Simulation summary

elementary step *SiOC(CH3)(CHC(CH3)(O)) → *acac + *Si over Ru(10-11), acac: acetylacetonate / harmonic transition-state theory on r2SCAN+rVV10//rev-vdW-DF2 (remark: the same calculation in rev-vdW-DF2 missed its lab check on barriers) / log10 k_fwd (s⁻¹) at 200 °C 2.4 / log10 k_fwd (s⁻¹) at 300 °C 4.4 / log10 k_fwd (s⁻¹) at 400 °C 5.8 / log10 of the reverse rate coefficient in s⁻¹ per surface site at 300 °C, for unit coverages of the reacting species -0.9
Mo(111) surface reaction CpH_ads → Cp_ads + H_ads / harmonic transition-state theory on r2SCAN+rVV10//rev-vdW-DF2 (remark: the same calculation in rev-vdW-DF2 missed its lab check on barriers) / log10 k_fwd (s⁻¹) at 200 °C 9.7 / log10 k_fwd (s⁻¹) at 300 °C 10.4 / log10 k_fwd (s⁻¹) at 400 °C 10.8 / log10 of the reverse rate coefficient in s⁻¹ per surface site at 300 °C, for unit coverages of the reacting species 2.8 / log10 γ at 300 °C, γ = reaction probability per gas-surface collision 0.0